DFT results

Compound & Symmetry & Case & Method & Density of states within about 0.2 eV of the Fermi energy [states/eV per atom] \\
\hline
rhombohedral Al$_{2}$NP & R$\bar{3}$m & (11$\bar{2}$0) face, 6.3 Å slab & PBE+D3(BJ) & 0.143 \\
orthorhombic BaSi & Cmcm & - & PBE+D3(BJ) & 0.318 \\